{"compound": "tetragonal NbSiAs", "space_group": "P4/nmm, tetragonal", "system": "(100) surface, 10.4-Å-thick slab", "method": "PET-MAD-S 1.6 (machine-learned potential)", "E_surf [J/m2]": 2.00}
{"compound": "MgLu", "system": "slab cut parallel to the (11-20) plane, approx. thickness 10 Å, Y instead of the outermost Lu", "method": "DFT-PBEsol", "mean nearest-neighbour (NN) spacing [Å]": 3.212, "thickness between the outermost atoms [Å]": 8.484, "distance from a substituted site to the nearest host atom in the film [Å]": 3.298}
{"compound": "rhombohedral In2Ga2AlAs5", "space_group": "R3m, rhombohedral", "system": "(11-20) surface, 8.4-Å-thick slab", "method": "DFT-PBE", "conduction band minimum below the vacuum level [eV]": 3.97}
{"compound": "CdBiS2Br", "space_group": "C2/m", "system": "(100) surface, 13.3 Å film", "method": "DFT-PBE", "ionisation energy [eV]": 5.10}
{"compound": "cubic Mo6PtAl", "space_group": "Pm-3, cubic", "system": "neutral aluminum on the platinum site (Al(Pt)), 32-atom simulation cell, with respect to the elemental phases", "method": "AM05", "remark": "doubtful: it includes the strain energy of another functional's geometry", "formation energy E_f [eV]": 0.06}
{"compound": "hexagonal Th5Bi3", "space_group": "P6_3/mcm, hexagonal", "system": "lanthanum substitutional on thorium (La(Th)) (8-fold site), 1 out of 20", "method": "MACE-MPA-0 (machine-learned potential)", "substitution energy [eV]": -0.31}
{"compound": "tetragonal LaRhSi3", "space_group": "I4mm, tetragonal", "system": "antimony substitutional on silicon (Sb(Si)) (5-fold site), 1 out of 15", "method": "DFT-PBEsol", "remark": "doubtful: the average over energy may be far from the value at the Fermi level itself, and can even change the other way", "density of states within about 0.4 eV of the Fermi energy [states/eV per atom]": 0.345}
{"compound": "sodium selenide", "system": "slab cut parallel to the (110) plane, approx. thickness 10 Å, Ag instead of the outermost Na", "method": "DFT-PBE", "calculated lowest direct bandgap [eV]": 0.567}
{"compound": "1T-hafnium disulfide", "space_group": "P-3m1, trigonal", "system": "2D sheet, 2L", "method": "DFT-PBE", "calculated energy band gap [eV]": 1.20, "observed": "bulk HfS2 (P-3m1): band gap = 2.0 eV (indirect)"}
{"compound": "bismuth-I", "method": "DFT-PBE", "remark": "doubtful", "density of states within about 0.2 eV of the Fermi energy [states/eV per atom]": 0.081}
{"compound": "cubic MgCNi3", "space_group": "Pm-3m, cubic", "system": "neutral magnesium vacancy defect (Vac(Mg)), 35-atom simulation cell, with respect to the elemental phases", "method": "PET-OMat-S (machine-learned potential)", "formation energy E_f [eV]": 2.10}
{"compound": "tetragonal Cd2HgTe3", "space_group": "I-4m2, tetragonal", "system": "(100) surface, 4.7-Å-thick slab", "method": "WC", "ionisation energy [eV]": 5.32}
{"compound": "hP12-WB2", "space_group": "P63/mmc", "system": "neutral B vacancy (site 3 of 3), 48-atom cell, B-rich", "method": "DFT (r2SCAN)", "formation energy E_f [eV]": -0.19}
{"compound": "IrCoGeSi", "space_group": "P21", "method": "DFT-PBEsol", "remark": "doubtful: it includes the strain energy of another functional's geometry", "enthalpy of formation [eV per atom]": -0.36}
{"compound": "zinc blende boron arsenide", "system": "(110) surface, 5.1-Å-thick slab", "method": "DFT-PBE", "E_surf [J/m2]": 1.47}
{"compound": "cubic K2BiNbO6", "space_group": "Fm-3m, cubic", "system": "fluorine substitutional on oxygen (F(O)), 1 out of 18", "method": "DFT-PBE", "unit-cell edge length a [Å]": 8.329, "mean distance between the dopant and its 2 nearest neighbours [Å]": 2.211, "per-atom volume change ΔV/V0 [%]": 2.965}
{"compound": "tetragonal TeSe", "space_group": "P4/mmm, tetragonal", "method": "DFT (r2SCAN)", "density of states within about 0.4 eV of the Fermi energy [states/eV per atom]": 0.603}
{"compound": "triclinic Ge3Si", "space_group": "P-1, triclinic", "system": "neutral silicon on the germanium site (Si(Ge)) (site 1 of 3), 32-site supercell, μ_Ge at the Ge-rich limit", "method": "DFT-PBE", "remark": "doubtful: it includes the strain energy of another functional's geometry", "formation energy E_f [eV]": -0.26}
{"compound": "tetragonal VCr2O6", "space_group": "P4_2/mnm, tetragonal", "method": "DFT-PBEsol", "net spin moment [μB/atom]": 0.56}
{"compound": "hexagonal zirconium nitride", "space_group": "P6_3/mmc, hexagonal", "system": "neutral nitrogen vacancy defect (Vac(N)), supercell size: 36 atoms", "method": "DFT (r2SCAN)", "density of states within about 0.4 eV of the Fermi energy [states/eV per atom]": 0.282}
{"compound": "cubic VRu2Fe", "space_group": "Fm-3m, cubic", "system": "tantalum substitutional on vanadium (Ta(V)), 25% Ta doping", "method": "DFT (r2SCAN)", "density of states within about 0.4 eV of the Fermi energy [states/eV per atom]": 0.500, "spin polarization near the Fermi level [%]": -20.82, "M_tot per cell [μ_B]": 18.75, "maximum atom-resolved spin moment [μ_B]": 3.330}
{"compound": "ZrTiSe4", "space_group": "P2/m", "system": "sheet, 2 layers", "method": "DFT (LDA)", "cleavage energy Ecl [J/m2]": 0.28}
{"compound": "monoclinic GeSiO4", "space_group": "P2_1/c, monoclinic", "system": "(010) surface, 8.7-Å-thick slab", "method": "DFT-PBE", "conduction band minimum below the vacuum level [eV]": 5.62}
{"compound": "monoclinic PdTiMoS6", "space_group": "Cm, monoclinic", "system": "antimony substitutional on sulfur (Sb(S)) (site 1 of 6), 1 out of 30", "method": "PBE+D3(BJ)", "density of states within about 0.4 eV of the Fermi energy [states/eV per atom]": 0.299}